## Ge diffusion along the coincidence interface of Cu(111) with Ti-terminated TiN(111), matched at 4:3 surface cells, rotated by 30°, TiN strained by -2.4% and -2.4%
RPBE results
remark: the same calculation in r2SCAN missed its lab check; an idealized interface
energy of substitutional Ge above the most favourable Ge configuration there: 0.00 eV
ΔE(Ge_Cu–V_Cu) vs. the lowest-energy Ge configuration there: 0.63 eV
E(Ge interstitial or interstitialcy) − E(most stable Ge state there): 0.59 eV